DFT results

## orthorhombic AuLa(001) surface (space group Pnma), 5.9 Å film
r2SCAN meta-GGA results
mean nearest-neighbor separation: 2.963 Å
height difference between the highest and lowest nuclei in the film: 4.791 Å
minimum nearest-neighbour distance: 2.941 Å

## monoclinic RhCs4O4 (space group C2/m), P_O defect, 1 in 16
DFT (PBEsol) results
total magnetization of the cell: 9 μ_B
highest spin moment of any atom: 1.344 μ_B

## ScHfZr2N (space group P2/m), Ti substituting for Zr, 1 in 12
PET-MAD-S 1.6 (machine-learned potential) results
substitutional energy: 0.3 eV

## orthorhombic moly disilicide (space group Pnma)
TASK results
near-Fermi-level density of states (DOS, window half-width ≈ 0.4 eV): 0.088 states/eV per atom

## CdCsAs, (100)-oriented film, about 9 Å thick (on the ordered crystal's own axes), with Sb for the outermost As
r2SCAN meta-GGA results
EA: 2.3 eV

## orthorhombic CrU2N3(010) surface (space group Immm), 7.4 Å film
r2SCAN meta-GGA results
remark: doubtful
WF: 2.7 eV

## hexagonal W3NbS4Se4 (space group P-6m2)
PBEsol+DMFT results
largest local d moment surviving at long times in the paramagnet: 0.203 μ_B
maximum instantaneous local moment of a d shell: 1.692 μ_B

## monoclinic TlNaK2I4 (space group P2/m), V_I⁰ defect (next to 3 K, 2 Na and 1 Tl), 32-atom cell
r2SCAN meta-GGA results
average outward relaxation of the first-neighbor shell around the defect: -0.042 Å
maximum host-atom displacement: 0.735 Å

## cubic CuBaAs (space group P213)
HSE06 hybrid DFT results
effective mass of electrons: 0.54 m_0

## orthorhombic PdRa2O3(100) surface (space group Immm), 7.9 Å film
r2SCAN meta-GGA results
surface energy per unit area: 0.9 J/m^2

## tetragonal W3V3N4 (space group P4mm)
DFT (PBEsol) results
remark: without LO-TO splitting
top zone-centre optical mode: 644 cm⁻¹

## In4Se5S3 (space group Cm)
HSE06+D3(BJ) results
heat of formation: -0.5 eV/atom

## CuIn5S4Se4 (space group P-42m), neutral In vacancy (next to 2 S and 2 Se), 28-atom cell, from the pure elements
DFT-LDA results
remark: doubtful: it includes the strain energy of another functional's geometry
formation energy: 4.2 eV

## hexagonal Cr2Ti3Si3 (space group P63/mcm), V_Si⁰ defect, 32-atom cell
r2SCAN+rVV10 results
remark: doubtful: the average over energy may be far from the value at the Fermi level itself, and can even change the other way
near-Fermi-level density of states (DOS, window half-width ≈ 0.4 eV): 0.675 states/eV per atom

## In4PAs2Sb (space group P-42m), neutral As-on-P antisite, 32-atom cell, from the pure elements
HSE06 hybrid DFT results
remark: doubtful: it includes the strain energy of another functional's geometry
formation energy: -0.2 eV

## tetragonal Cu2LaO4 (space group I41/a), Ag_Cu defect, 1 in 8
HSE06 hybrid DFT results
total magnetization of the cell: 4 μ_B

## cuprite red copper oxide(311) surface, 3.8 Å film
DFT (PBEsol) results
E_vac − E_VBM: 5.0 eV
expt.: Cu2O (Pn-3m): ionisation energy = 5.4 eV

## tetragonal Ag2RhMg3 (space group P4/mmm)
HSE06 hybrid DFT results
remark: doubtful: it includes the strain energy of another functional's geometry
heat of formation: -0.4 eV/atom

## rhombohedral ordered Ba0.5Sr0.5Te(11-20) surface (space group R-3m), 9.6 Å film
DFT (PBEsol) results
E_vac − E_VBM: 4.1 eV

## hexagonal AlGaSc4N2(11-20) surface (space group P-6m2), 4.8 Å film
HSE06 hybrid DFT results
WF: 3.1 eV

## orthorhombic PdCs2Te2 (space group Immm)
SevenNet-0 (machine-learned potential) results
atomic volume: 41 Å3/atom

## Y2SiS (space group I41/amd)
HSE06 hybrid DFT results
compression modulus: 78 GPa

## monoclinic Ba6NO3F2 (space group C2/m), La_Ba defect (site 2 of 2), 1 in 18
r2SCAN meta-GGA results
unit-cell edge length a: 6.797 Å
lattice parameter b: 11.80 Å
c-axis lattice parameter: 6.816 Å
average distance from the dopant site to its 6 nearest neighbors: 2.583 Å
ΔV_atom/V_atom: -1.322 %

## tetragonal In3Au2Sb (space group P-4m2)
optB88-vdW results
near-Fermi-level density of states (DOS, window half-width ≈ 0.4 eV): 0.374 states/eV per atom

## trigonal InZnMoF6 (space group P312)
r2SCAN meta-GGA results
reciprocal of the direction-averaged inverse hole effective mass: 3.146 m_0
highest spin moment of any atom: 1.994 μ_B

## tetragonal Hf3Mg5 (space group P4/mmm), Pb_Mg defect (site 3 of 3), 1 in 20
PET-MAD-S 1.6 (machine-learned potential) results
substitutional energy: -0.2 eV

## monoclinic Zn4Rh4MgLi3 (space group Cm)
r2SCAN meta-GGA results
calculated electronic band gap: 0.0 eV

## dittmarite-type KH2NiPO5
DFT (PBEsol) results
wavenumber of the lowest-lying optical phonon at the Brillouin zone centre (negative if imaginary): 90.98 cm⁻¹

## trigonal tantalum diboride (space group P-3m1), Ni_Ta defect, 1 in 18
DFT (PBEsol) results
substitutional energy: 1.3 eV

## orthorhombic Ga3In5P6Sb2 (space group Fmm2), Sn_In defect (next to 4 P), 1 in 10
DFT (PBEsol) results
remark: doubtful
substitutional energy: 0.8 eV

## LaYAgZn (space group P4mm), (110) surface, 5.1 Å film
r2SCAN meta-GGA results
surface energy per unit area: 1.0 J/m^2

## tetragonal CuNi2(001) surface (space group I41/amd), 20.9 Å film
HISS results
total magnetic moment per atom: 0.6 μB per atom